[GGA-PBE] Mg4Zn3O7 in Imm2, (010) in-plane biaxial strain of +1%: longest center-to-vertex distance in the O coordination polyhedron = 2.206 Å, (010) out-of-plane strain = -0.883 %
[GGA-PBEsol] Sr3Nb2TiO9 in P-3m1, uniaxial strain ε = -0.75% along [0001]: cell parameter a = 5.638 Å, c = 6.844 Å, calculated density = 5.645 g cm⁻³, average nearest-neighbor distance ⟨dNN⟩ = 2.142 Å, d_min(O–first shell) = 1.970 Å, longest center-to-vertex distance in the O coordination polyhedron = 2.007 Å
[GGA-PBE] CuGaS2 in P3m1: enthalpy of formation = -0.48 eV/atom
[optB88-vdW] SnMoSe4 in P-6m2: D(E) averaged from about 0.2 eV below to about 0.2 eV above EF = 0.316 states/eV per atom, arithmetic mean of the Voigt and Reuss shear moduli = 14.32 GPa, VRH-averaged elastic modulus E = 38.38 GPa, elastic constant C11 = 109.0 GPa, elastic constant C12 = 36.39 GPa, elastic constant C13 = 19.41 GPa
[GGA-PBE] ferroelectric LiTaO3 in R3c, +0.5% biaxial strain in the (0001) plane: strain energy = 0.264 meV/atom, average in-plane stress (tensile positive) = 1.119 GPa
[GGA-PBEsol] ordered Cd0.5Mg0.5Te in P3m1, (0001) in-plane biaxial strain of -1.6%: static dielectric constant ε0 = 9.3
[PET-OMAD-S (machine-learned potential)] Al3P2As in P3m1, -1.5% uniaxial strain along [1-100]: strain energy = 1.583 meV/atom, stress along the uniaxial loading direction (positive for tension) = -1.584 GPa
[GGA-PBE] RbAu3O2 in P-3m1: atomic volume = 26.9 Å³ per atom